First-principles data

Compound & Case & Functional & Remark & Adsorption energy for molecular (undissociated) adsorption, negative if favorable [eV] \\
\hline
amorphous SiO$_{2}$ with 4.1×10¹⁴ OH/cm² & HfCl4 adsorbed on a full inhibitor layer of bis(dimethylamino)dimethylsilane (bound by SiMe2(NMe2)2 + H* → SiC4H12N* + C2H7N; 2.1 per nm²), less one molecule per cell,, 1.45 nm² cell & HSE06-D3(BJ)//r²SCAN+rVV10 & not checked against measurements; one patch of a glass that a learned potential made; the reference layer relaxed to a lower form; the slab has a lower form & -1.20 \\